bare TiN(100) compared with a-Si3N4 terminated by 4.3 NH2 and 4.3 NH groups per nm², initial uptake of RuO4 after the inhibitor N,N-dimethylaniline (100 Pa; a layer with a one-molecule gap in each cell wherever it stays), partial pressure of the precursor: 10 Pa by transition-state theory on optB88-vdW//r2SCAN+rVV10 (no better than guessing on published processes) (remark: r2SCAN+rVV10 missed its lab check on sticking probabilities; first steps on ideal surfaces, not a film's selectivity; one patch of a glass that a learned potential made; the slab has a lower form; this approach missed its lab check on selectivity) → decimal log of the ratio of uptake rates on TiN(100) and on Si3N4 at 150 °C 7.9, decimal log of the ratio of uptake rates on TiN(100) and on Si3N4 at 250 °C 7.3